Calculated properties

Task: estimate the DFT (PBEsol) result for ordered SnZr$_{0.5}$Ti$_{0.5}$O$_{3}$ [I4mm, tetragonal] (remark: doubtful).
Answer: electron effective mass m* 0.32 m₀

Q: What does DFT (PBEsol) give for intermetallic K$_{4}$Sr$_{3}$CdBi$_{4}$ [I$\bar{4}$2m, tetragonal]?
A: The electron effective mass m* is 0.11 m₀.

Task: estimate the r2SCAN meta-GGA result for Cs3Ag2Cl3I2 [I4/mmm].
Answer: electron effective mass m* 0.42 m₀

Q: What does r2SCAN meta-GGA give for CaBa$_{2}$B$_{2}$Se$_{5}$S [P1, triclinic] (remark: doubtful)?
A: The electron effective mass m* is 0.91 m₀.

Q: What does DFT-LDA give for BaAl2Se2Te2 [Cccm]?
A: The electron effective mass m* is 0.36 m₀.

Task: estimate the PBEsol+D3 result for Na$_{2}$TeI$_{6}$ [R$\bar{3}$, rhombohedral].
Answer: electron effective mass m* 1.43 m₀

Q: What does WC give for InAl4PSb4 [I-4]?
A: The electron effective mass m* is 0.30 m₀.

Task: estimate the r2SCAN meta-GGA result for Ag6NbSbSe6Te2 [R3m].
Answer: electron effective mass m* 0.74 m₀